DFT results

| crystal | space group | system | functional | remark | O 1s XPS chemical shift vs. interstitial O (q = 0) [eV] |
|---|---|---|---|---|---|
| zinc-blende Si0.5Ge0.5 | F-43m | O_i–F_i center, an ordered alloy, charge +1, atom: O with 1 Si at 1.61 Å and 1 Ge at 1.85 Å, part of the defect | PBEsol ΔSCF on r2SCAN geometries | such values missed their lab check; one k-point can split like atoms by about 0.3 eV | 0.64 |